1. C11H14BCoF4 [Cc, monoclinic]: r2SCAN+rVV10 m*_DOS (electrons) 2.2 m0, CB effective density of states at 300 K 8.4e+19 cm^-3, spacing of the two lowest CBs 0.18 eV, effective hole mass 16 m0, valence band DOS mass 10 m0, hole effective density of states (Nv) at 300 K 8.4e+20 cm^-3
2. Na3Sr3AlAs4 [P63mc]: r2SCAN+rVV10 theoretical bandgap 1.15 eV